Calculated properties

Formula  Symmetry  System  Method  Volume [Å³ per atom]
YB3O6  Ibam  +2.4% biaxial strain in the (100) plane  DFT-r2SCAN  10.1
ordered Sn$_{0.125}$Si$_{0.875}$  P-43m  biaxially strained by -1% in the (001) plane  GFN1-xTB (tight binding)  22.7